[r2SCAN] TiMoAl intermetallic [F4̄3m]: density of electronic states g(E) within roughly 0.2 eV on either side of the Fermi level = 1.413 states/eV per atom, Fermi-surface average of vF = 2.272 10⁵ m/s
[BLYP] NiGeC [F-43m], on the lattice of NiSiC: density of electronic states g(E) within roughly 0.2 eV on either side of the Fermi level = 0.387 states/eV per atom, Fermi-surface average of vF = 5.644 10⁵ m/s, maximum atom-resolved spin moment = 0.001 Bohr magnetons